- AgGa$_{5}$S$_{8}$ in #111: HSE06 E (HSE06) 59 GPa, rigidity modulus 23 GPa, bulk modulus of elasticity 41 GPa, G$_{min}$ 13.0 GPa, minimum Poisson's ratio over all directions -0.046
- LuAlO3 in Pnma: HSE06 E (HSE06) 321 GPa, HSE06 shear modulus G 128 GPa, HSE06 bulk modulus 218 GPa, specific stiffness (E/ρ) 38.4 GPa cm³/g
- Sr$_{2}$SnS$_{5}$ in #18: HSE06 E (HSE06) 65 GPa, rigidity modulus 25.8 GPa, HSE06 bulk modulus 44 GPa, ν$_{poly}$ 0.257
- ScAsO3 in R3m: HSE06 E (HSE06) 89 GPa, HSE06 shear modulus G 33 GPa, HSE06 bulk modulus 93 GPa, specific stiffness (E/ρ) 23.1 GPa cm³/g
- SmCrTeO$_{6}$ in #163: HSE06 E (HSE06) 198 GPa, HSE06 shear modulus G 77 GPa, bulk modulus of elasticity 159.7 GPa
- CaHoV$_{2}$O$_{6}$ in #7: HSE06 E (HSE06) 259 GPa, rigidity modulus 101 GPa, bulk modulus of elasticity 195 GPa, G$_{min}$ 84.4 GPa, universal elastic anisotropy index A^U 0.082
- Ca4OCl6 in P63mc: HSE06 E (HSE06) 44 GPa, HSE06 shear modulus G 17 GPa, HSE06 bulk modulus 41 GPa, specific stiffness (E/ρ) 16.9 GPa cm³/g
- columbite calcium metaniobate: HSE06 E (HSE06) 136 GPa, rigidity modulus 52.8 GPa, HSE06 bulk modulus 109 GPa
- KY$_{5}$S$_{8}$ in #12: HSE06 E (HSE06) 52 GPa, rigidity modulus 20 GPa, bulk modulus of elasticity 39 GPa, G$_{min}$ 12.5 GPa, minimum Poisson's ratio over all directions 0.051
- tribarium diarsenate (Ba$_{3}$(AsO$_{4}$)$_{2}$) in #166: HSE06 E (HSE06) 84 GPa, rigidity modulus 32 GPa, bulk modulus of elasticity 71.7 GPa, G$_{min}$ 22.8 GPa